First-principles data

Crystal & System & Method & Remark & Length of the longest C-F bond within the adsorbed species [Å] \\
\hline
Ir(hfac)(CO)2 adsorbed on Ir(111) precovered with 5.6 NH per nm² & 1.61 nm² cell, hfac: hexafluoroacetylacetonate & rev-vdW-DF2 & the layer rearranges into a lower form than its reference; the layer has a lower arrangement that the search missed; the search may have missed a lower arrangement of the layer & 1.36 \\